DFT results

compound  space group  system  theory  remark  result
CuBSe2  Pna21  interstitial H  HSE06 hybrid DFT  -  (+/−) transition level above the valence band 0.43 eV; (+/−) transition level below the conduction band 2.18 eV
NdBi2O4I  #123  F substitutional on O (F(O))  HSE06 hybrid DFT  further charges may be stable; 4f levels left out  (+/0) donor level above the valence band 2.04 eV; donor ionization energy (+/0) 0.00 eV
Mg2Al2Se5  #164  Si substitutional on Al (Si(Al))  HSE06 hybrid DFT  -  (+/−) transition level above the valence band 1.22 eV; (+/−) transition level below the conduction band 0.91 eV
K3Ag3As2  #166  Ba substitutional on K (Ba(K)), Wyckoff 6c, x = 0, y = 0, z = 0.41  r2SCAN+rVV10 with HSE06 band edges  -  (+/0) donor level above the valence band 1.61 eV; donor ionization energy (+/0) 0.03 eV
HgZnSe2  Pna21  Li on Zn's site  HSE06 hybrid DFT  -  acceptor ionization energy (0/−) 0.05 eV; (0/−) acceptor level below the conduction band 1.02 eV
SrCaSn  #62  Li substitutional on Ca (Li(Ca))  r2SCAN with HSE06 band edges  -  acceptor ionization energy (0/−) 0.01 eV; (0/−) acceptor level below the conduction band 0.66 eV
CaAl4S7  #31  Li substitutional on Ca (Li(Ca))  r2SCAN with HSE06 band edges  -  acceptor ionization energy (0/−) 1.25 eV; (0/−) acceptor level below the conduction band 3.27 eV
Mg3BN3  P4/mmm  Li on Mg's site, site 2h at 0.5 0.5 0.26  r2SCAN with HSE06 band edges  further charges may be stable  acceptor ionization energy (0/−) 0.60 eV; (0/−) acceptor level below the conduction band 0.66 eV
Pb6B10O21  #2  H in an interstitial position (H(i))  HSE06 hybrid DFT  -  (+/−) transition level above the valence band 2.96 eV; (+/−) transition level below the conduction band 1.40 eV
c-In2O3  -  Mg-F pair (Mg(In)–F(i))  HSE06 hybrid DFT  Mg_In–F_i(0) can rearrange into a lower defect; Mg_In–F_i can rearrange into a lower defect  acceptor ionization energy (0/−) 0.70 eV; (0/−) acceptor level below the conduction band 1.90 eV
rock-salt CaO  #225  Li substitutional on Ca (Li(Ca))  r2SCAN with HSE06 band edges  further charges may be stable  acceptor ionization energy (0/−) 0.89 eV; (0/−) acceptor level below the conduction band 4.42 eV
wurtzite AlN  -  Ru in an interstitial position (Ru(i))  DD-RSH-CAM  -  (3+/2+) triple donor level above the valence band 0.90 eV; (3+/2+) triple donor level below the conduction band 5.57 eV; (2+/+) double donor level above the valence band 4.00 eV; (2+/+) double donor level below the conduction band 2.47 eV; (−/2−) double acceptor level above the valence band 5.67 eV; (−/2−) double acceptor level below the conduction band 0.80 eV
C2H9BKN  #14  S substitutional on N (S(N))  r2SCAN+rVV10 with HSE06 band edges  -  (+/0) donor level above the valence band 2.56 eV; donor ionization energy (+/0) 2.46 eV; acceptor ionization energy (0/−) 3.10 eV; (0/−) acceptor level below the conduction band 1.92 eV
CuAu-I ordered InGaAs2  P-4m2  Te on As's site next to a vacancy of As, an ordered alloy  HSE06 hybrid DFT  -  (2+/0) transition level above the valence band 0.59 eV; (2+/0) transition level below the conduction band 0.04 eV
cassiterite (SnO2)  -  Gd substitutional on Sn (Gd(Sn))  r2SCAN with HSE06 band edges  further charges may be stable; 4f levels left out  acceptor ionization energy (0/−) 0.89 eV; (0/−) acceptor level below the conduction band 1.95 eV
SrMgSbF  #129  vacant F site (Va(F))  HSE06 hybrid DFT  -  (+/0) donor level above the valence band 1.33 eV; donor ionization energy (+/0) 0.35 eV
Ca2VO4Cl  #57  vacant O site (Va(O)), site multiplicity 8, Wyckoff letter e, coordinates 0.46 0.23 0.62  DD-RSH-CAM  further charges may be stable  (2+/+) double donor level above the valence band 2.73 eV; (2+/+) double donor level below the conduction band 4.07 eV; (+/0) donor level above the valence band 4.39 eV; donor ionization energy (+/0) 2.41 eV
ZrO2  P42/nmc  Sr on Zr's site  r2SCAN with HSE06 band edges  further charges may be stable  (0/2−) transition level above the valence band 1.11 eV; (0/2−) transition level below the conduction band 4.60 eV
SrHfSi3O9  P-6c2  Nb on Hf's site  DD-RSH-CAM  -  (+/0) donor level above the valence band 5.12 eV; donor ionization energy (+/0) 3.82 eV; acceptor ionization energy (0/−) 6.61 eV; (0/−) acceptor level below the conduction band 2.33 eV
C12H12CdCl2N2O2  #2  vacant N site (Va(N))  HSE06 hybrid DFT  -  (+/0) donor level above the valence band 1.91 eV; donor ionization energy (+/0) 1.73 eV
BiRhS  #198  Cl substitutional on S (Cl(S))  DD-RSH-CAM  further charges may be stable  (+/0) donor level above the valence band 0.76 eV; donor ionization energy (+/0) 0.00 eV
Ca2Ge7O16  #117  La substitutional on Ca (La(Ca))  r2SCAN with HSE06 band edges  further charges may be stable  (+/−) transition level above the valence band 5.00 eV; (+/−) transition level below the conduction band 0.06 eV
KNa2YSi6O15  Imma  Dy on Na's site  HSE06 hybrid DFT  further charges may be stable; 4f levels left out  (2+/0) transition level above the valence band 5.70 eV; (2+/0) transition level below the conduction band 1.01 eV
Li2Mg2(SO4)3  #60  H in an interstitial position (H(i))  DD-RSH-CAM  -  (+/−) transition level above the valence band 6.82 eV; (+/−) transition level below the conduction band 4.23 eV
alpha-PtO2  #186  N substitutional on O (N(O)), Wyckoff site 2b, x = 1/3, y = 2/3, z = 0.39  r2SCAN+rVV10 with HSE06 band edges  -  (+/0) donor level above the valence band 0.61 eV; donor ionization energy (+/0) 2.43 eV; acceptor ionization energy (0/−) 1.90 eV; (0/−) acceptor level below the conduction band 1.15 eV
Rb2In2(Te4O10)(TeO3)2  #2  Sb substitutional on Te (Sb(Te)), 2i site at (0.22, 0.51, 0.92)  HSE06 hybrid DFT  -  (+/−) transition level above the valence band 1.63 eV; (+/−) transition level below the conduction band 2.67 eV
zinc-blende GaAs  F-43m  Be on Ga's site next to Ga on As's site  HSE06 hybrid DFT  -  (+/0) donor level above the valence band 0.09 eV; donor ionization energy (+/0) 1.26 eV; acceptor ionization energy (0/−) 0.32 eV; (0/−) acceptor level below the conduction band 1.02 eV; (−/2−) double acceptor level above the valence band 1.18 eV; (−/2−) double acceptor level below the conduction band 0.17 eV
Si2ON2  #36  Fe substitutional on Si (Fe(Si))  HSE06 hybrid DFT  -  (+/0) donor level above the valence band 0.05 eV; donor ionization energy (+/0) 6.54 eV; acceptor ionization energy (0/−) 1.05 eV; (0/−) acceptor level below the conduction band 5.54 eV; (−/2−) double acceptor level above the valence band 4.63 eV; (−/2−) double acceptor level below the conduction band 1.95 eV
Sc2Se3  #70  Hf substitutional on Sc (Hf(Sc)), 16g (0.12, 0.12, 0.04)  HSE06 hybrid DFT  further charges may be stable  (+/0) donor level above the valence band 1.44 eV; donor ionization energy (+/0) 0.02 eV
Mg2ZnN2  #139  vacant Zn site (Va(Zn))  r2SCAN with HSE06 band edges  further charges may be stable  (4+/3+) transition level above the valence band 0.10 eV; (4+/3+) transition level below the conduction band 1.23 eV; (3+/2+) triple donor level above the valence band 0.50 eV; (3+/2+) triple donor level below the conduction band 0.83 eV; (2+/+) double donor level above the valence band 1.18 eV; (2+/+) double donor level below the conduction band 0.15 eV
Ba2AlNbO6  #225  Si substitutional on Al (Si(Al))  HSE06 hybrid DFT  further charges may be stable  (+/0) donor level above the valence band 3.91 eV; donor ionization energy (+/0) 0.57 eV
Lu2Ti4O11  #15  Lu-on-Ti antisite defect (Lu(Ti)), 8f site at (0.03, 0.48, 0.4)  r2SCAN with HSE06 band edges  further charges may be stable  acceptor ionization energy (0/−) 0.98 eV; (0/−) acceptor level below the conduction band 3.83 eV